First-principles data

Crystal & Space group & Case & Functional & CBM depth below vacuum [eV] \\
\hline
(100)-oriented CrLaOS$_2$ surface & No. 62 & S-terminated, with Cr beneath, from the bulk band edges & r2SCAN meta-GGA & 4.05 \\
(100)-oriented Zr$_3$Ba$_4$O$_{10}$ surface & No. 139 & Zr3Ba4O10-terminated, with Zr3Ba4O10 beneath, from the bulk band edges & r2SCAN meta-GGA & 0.90 \\
(10$\bar{1}$)-oriented rubidium ozonide surface & No. 14 & O-terminated, with Rb beneath, from the bulk band edges & r2SCAN meta-GGA & 3.29 \\
Sr5Bi2O2 & P4/mmm & (101) surface, ending in half a plane of Bi over Sr, from the bulk band edges & r2SCAN+rVV10 & 2.62 \\
SnGe3Te4 & Pmn21 & (110) surface, ending in Te over Ge, from the bulk band edges & HSE06 hybrid DFT & 3.77 \\
(001)-oriented MnOHCl surface & No. 62 & H-terminated, with Cl beneath, from the bulk band edges & HSE06 hybrid DFT & 1.51 \\
(100)-oriented RhSr$_8$Si$_2$O$_{14}$ surface & No. 5 & O-terminated, with O and Sr beneath, from the bulk band edges & HSE06 hybrid DFT & 2.97 \\
(001)-oriented PbCdK$_2$ surface & No. 63 & terminated by a half-occupied layer of Cd, with K$_2$Pb beneath, from the bulk band edges & HSE06 hybrid DFT & 2.83 \\
(010)-oriented AuRbSe surface & No. 63 & Se-terminated, with Rb beneath, from the bulk band edges & r2SCAN+rVV10 & 2.27 \\
Bi12TiO20 & I23 & (110) surface, ending in half a plane of Bi over 3 O, from the bulk band edges & HSE06 hybrid DFT & 2.58 \\
CdBeS2 & I-42d & (110) surface, ending in S over CdBe, from the bulk band edges & HSE06 hybrid DFT & 3.22 \\
(011)-oriented orthorhombic indium vanadate surface & - & terminated by 2 O, with 2 O and V beneath, from the bulk band edges & HSE06 hybrid DFT & 4.40 \\
MgHg3Te4 & Pmn21 & (010) surface, ending in MgHgTe2 over Hg2Te2, from the bulk band edges & r2SCAN+rVV10 & 4.80 \\
(10$\bar{1}$2)-oriented HfBiSbO$_6$ surface & No. 163 & terminated by 2 O, with O beneath, from the bulk band edges & HSE06 hybrid DFT & 3.62 \\
CuAlTeSe & I212121 & (101) surface, ending in Se over Al, from the bulk band edges & HSE06 hybrid DFT & 4.03 \\
Rb2PdSe2 & Immm & (010) surface, ending in Se over Rb2Pd, from the bulk band edges & HSE06 hybrid DFT & 3.60 \\
Zr(C2O4)(OH)2 & C2/c & (10-1) surface, ending in O over H, from the bulk band edges & r2SCAN meta-GGA & 3.49 \\
(010)-oriented orthorhombic silicon diarsenide surface & No. 55 & As-terminated, with 2 As beneath, from the bulk band edges & HSE06 hybrid DFT & 3.78 \\
(100)-oriented HfAl$_2$O$_5$ surface & No. 63 & HfAl2O5-terminated, with HfAl2O5 beneath, from the bulk band edges & HSE06 hybrid DFT & 0.30 \\
Cu2HgSiSe3S & Cm & (110) surface, ending in half a plane of Hg over Se, from the bulk band edges & r2SCAN meta-GGA & 4.38 \\
(10$\bar{1}$0)-oriented 2H delafossite silver cobalt oxide surface & - & AgO$_2$-terminated, with 2 Co beneath, from the bulk band edges & r2SCAN+U & 4.17 \\
(112)-oriented Cu$_2$Ba$_3$O$_5$ surface & No. 71 & Cu-terminated, with O beneath, from the bulk band edges & HSE06 hybrid DFT & 2.87 \\
Mg4Te3Se & P-4m2 & (001) surface, ending in half a plane of Mg over Se, from the bulk band edges & HSE06 hybrid DFT & 4.54 \\
(11$\bar{2}$0)-oriented LaBa$_2$SbO$_6$ surface & No. 148 & terminated by a half-occupied layer of O, with O beneath, from the bulk band edges & HSE06 hybrid DFT & 0.83 \\
(100)-oriented platinum pernitride surface & No. 205 & N-terminated, with Pt beneath, from the bulk band edges & r2SCAN meta-GGA & 3.96 \\
La3Si6N11 & P4bm & (111) surface, ending in half a plane of N over La, from the bulk band edges & r2SCAN meta-GGA & 2.19 \\
Zn4O3S & I-42m & (001) surface, ending in half a plane of Zn over OS, from the bulk band edges & r2SCAN meta-GGA & 4.36 \\
(110)-oriented cobalt aluminate surface & No. 227 & terminated by a half-occupied layer of Al, with O beneath, from the bulk band edges & r2SCAN+U & 2.21 \\
(112)-oriented AlPt$_2$Ti$_2$Sb surface & No. 122 & terminated by 2 Ti, with Pt beneath, from the bulk band edges & r2SCAN meta-GGA & 2.89 \\
Zn4SeS3 & P-43m & (100) surface, ending in half a plane of Zn over SeS, from the bulk band edges & HSE06 hybrid DFT & 3.10 \\
(011)-oriented Sr$_2$MnP$_3$O$_{11}$ surface & No. 14 & SrO$_4$-terminated, with O beneath, from the bulk band edges & r2SCAN+U & 5.34 \\
(10$\bar{1}$1)-oriented In$_6$TeO$_{12}$ surface & No. 148 & InO$_2$-terminated, with In beneath, from the bulk band edges & HSE06 hybrid DFT & 5.18 \\